bare C54-TiSi2(001), surface Ti atom (bonded to 8 Si, and to In of the adsorbate; 0.1 Å below the adsorbate-free surface's top heavy atom) beside reacted InMe3 (split into C2H6In (on Si and Ti) and CH3 (on Si)), coverage 0.64 per nm² / r2SCAN ΔSCF on r2SCAN+rVV10 geometries (remark: its lab check passed, but had no case like this; the thin slab distorts; the surface is metastable, as it has a lower form; other products may be lower) / XPS chemical shift of Ti 2p3/2 from the substrate component 0.48 eV / Ti 2p3/2 initial-state shift vs. the substrate line 0.88 eV / core-hole screening contribution to the Ti 2p3/2 BE shift relative to the substrate signal -0.40 eV
Nb_2 cluster adsorbed on Cu(111), lowest-energy structure found, unreacted with the surface / PBEsol (remark: the same calculation in r2SCAN+rVV10 missed its lab check; the program warned about an electronic state) / binding energy per atom relative to free atoms (positive = bound) 5.47 eV